Formula & Space group & Case & Functional & Remark & E_surf [J m-2] \\
\hline
CsMgF3 & Pm-3m & (211) surface & r2SCAN+rVV10 & may be polar & 1.4 \\
ErPt3Ga2 & P6_3/mmc & (10-13) surface plane & r2SCAN meta-GGA & - & 1.5 \\
Hf7AsO16 & P1 & (211) surface & r2SCAN meta-GGA & - & 1.2 \\
SrCa2SnTe4 & Fmm2 & (011) surface & r2SCAN meta-GGA & - & 0.3 \\
ordered Ge0.75Si0.25 & P3m1 & (11-22) surface plane & r2SCAN meta-GGA & - & 1.3 \\
Mg2Ir3Si & P63/mmc & (0001) surface & r2SCAN meta-GGA & - & 1.8 \\
KHf2N3 & I4/mmm & (100) surface plane & DFT (PBEsol) & - & 1.3 \\
Sr2La2Mg2TaSbO12 & P2_1 & (11-2) surface plane & r2SCAN meta-GGA & - & 1.5 \\
LiTa3Os4 & P4/mmm & (100) surface plane & r2SCAN meta-GGA & - & 3.1 \\
FePd5 & Cmmm & (100) surface plane & r2SCAN meta-GGA & - & 1.8 \\
TiWC2 & P6_3/mmc & (20-21) surface plane & r2SCAN meta-GGA & - & 3.2 \\
wurtzite-derived zinc titanium nitride & - & (210) surface plane & r2SCAN meta-GGA & may be polar & 1.9 \\
silver selenate & Fddd & (101) surface plane & r2SCAN meta-GGA & - & 0.3 \\
CsAuTe & Pmma & (012) surface plane & r2SCAN meta-GGA & - & 0.2 \\
Nb3GaSi5 & Cmcm & (133) surface plane & r2SCAN meta-GGA & - & 1.2 \\
Mg2Ni3Cu & R-3m & (0001) surface plane, spin-unpolarized & r2SCAN meta-GGA & - & 1.7 \\
silver(I) iodide & P4/nmm & (103) surface plane & r2SCAN+rVV10 & perhaps lowered by a distortion & 0.2 \\
AgScHfSe4 & P4_122 & (111) surface plane & r2SCAN meta-GGA & - & 0.6 \\
CaReO4 & Cmcm & (110) surface plane & r2SCAN meta-GGA & - & 0.8 \\
Ba8Ca2V6O25 & P3 & (10-10) surface plane & r2SCAN meta-GGA & perhaps lowered by a distortion & 0.7 \\
CaAu2O2 & I41/amd & (312) surface & r2SCAN+rVV10 & perhaps lowered by a distortion & 0.8 \\
Ag2HgSnS4 & Pmn21 & (120) surface & r2SCAN+rVV10 & perhaps lowered by a distortion & 0.3 \\
KBaRh3PtBi4 & P-1 & (100) surface & r2SCAN+rVV10 & - & 0.8 \\
La5NiBi2 & Pnma & (100) surface plane & r2SCAN meta-GGA & - & 0.8 \\